{"formula": "rhombohedral Sc₂InS", "sg": "No. 160", "xc": "DFT-r2SCAN", "Sc 3d contribution to N(EF) in states per eV per Sc atom": 0.71, "In 5s contribution to N(EF) in states per eV per In atom": 0.036, "In 5p contribution to N(EF) in states per eV per In atom": 0.22, "S 3p contribution to N(EF) in states per eV per S atom": 0.024}
{"formula": "La2Cu2Ag3", "sg": "C2/m", "xc": "DFT-r2SCAN", "occupation n_5d per La atom": 2.4, "occupied La 5d band centre relative to EF [eV]": -2.21, "occupation n_4f per La atom": 0.2, "occupied La 4f band centre relative to EF [eV]": -2.09, "occupation n_3d per Cu atom": 9.7, "occupied Cu 3d band centre relative to EF [eV]": -3.21}
{"formula": "cubic Mg₃Cu₂Ga", "sg": "No. 227", "xc": "DFT-r2SCAN", "principal EFG component Vzz at the Mg site [×10²¹ V/m²]": -1.07, "η of the EFG at Mg": 0.28, "magnitude of the Mg quadrupole coupling constant [MHz]": 5.16, "Mg NQR frequency ν_NQR (highest line) [MHz]": 1.52, "principal EFG component Vzz at the Cu site [×10²¹ V/m²]": -0.66, "η of the EFG at Cu": 0.00}
{"formula": "monoclinic Cs₂AgVCl₆", "sg": "No. 12", "xc": "r²SCAN+U+rVV10", "Weiss temperature [K]": -1.5}